First-principles data

## Cu3AuPd2 (space group P4/mmm, #123), (110)-oriented surface, 4.3 Å film
HSE06 hybrid DFT results
density of states within about 0.2 eV of the Fermi level: 0.204 states/eV per atom

## Zn3PtBa (space group Cmc21, #36), (010)-oriented surface, 18.0 Å film
N12 results
density of states within about 0.2 eV of the Fermi level: 0.512 states/eV per atom

## Cr3N2 (space group R-3c), (0001) surface, 9.4 Å film
DFT (PBEsol) results
density of states within about 0.2 eV of the Fermi level: 0.857 states/eV per atom

## ScSbSe (space group P4/nmm, #129), (110)-oriented surface, 5.4 Å film
DFT-LDA results
remark: doubtful
density of states within about 0.2 eV of the Fermi level: 0.616 states/eV per atom

## Zr8La (space group I4/mmm, #139)
r2SCAN meta-GGA results
density of states within about 0.2 eV of the Fermi level: 1.387 states/eV per atom

## ZnCu2La3 (space group P4/mmm, #123)
rev-vdW-DF2 results
density of states within about 0.2 eV of the Fermi level: 1.142 states/eV per atom

## Sc5Sb4S (space group I4/mmm, #139), (001)-oriented surface, 14.2 Å film
HSE06 hybrid DFT results
density of states within about 0.2 eV of the Fermi level: 0.190 states/eV per atom

## SnCa2Ba (space group Cmcm, #63), (110)-oriented surface, 9.5 Å film
r²SCAN+SOC results
density of states within about 0.2 eV of the Fermi level: 0.811 states/eV per atom

## NbRb2Br2I4 (space group C2/m, #12)
r²SCAN+SOC results
remark: doubtful: a missing or small moment may come from starting with too little spin, or none
density of states within about 0.2 eV of the Fermi level: 0.925 states/eV per atom

## Ir5Ta (space group Cmmm, #65), (010)-oriented surface, 11.6 Å film
HSE06 hybrid DFT results
density of states within about 0.2 eV of the Fermi level: 0.683 states/eV per atom

## MnCr2V (space group F-43m, #216)
rMS-RPBEl results
remark: doubtful
density of states within about 0.2 eV of the Fermi level: 0.258 states/eV per atom
mean Fermi velocity: 3.063 10⁵ m/s
largest spin moment on one atom: 2.663 μB

## VPd2NiGe2 (space group P21/m), (100) surface, 18.6 Å film
HSEsol results
density of states within about 0.2 eV of the Fermi level: 0.420 states/eV per atom

## Au2Al (space group Pnma), (100) surface, 10.2 Å film
DFT (PBEsol) results
remark: doubtful
density of states within about 0.2 eV of the Fermi level: 0.343 states/eV per atom

## Na6CdGe2 (space group C2/m), (010) surface, 10.4 Å film
HSE06 hybrid DFT results
density of states within about 0.2 eV of the Fermi level: 0.196 states/eV per atom

## NiFe2B (space group Pnma, #62), (100)-oriented surface, 7.9 Å film
DFT-LDA results
density of states within about 0.2 eV of the Fermi level: 0.977 states/eV per atom
spin polarisation near the Fermi level: -34.93 %
largest spin moment on one atom: 2.738 μB

## AuBaO2 (space group R-3m, #166), (11-20)-oriented surface, 10.4 Å film
SG4 results
density of states within about 0.2 eV of the Fermi level: 1.603 states/eV per atom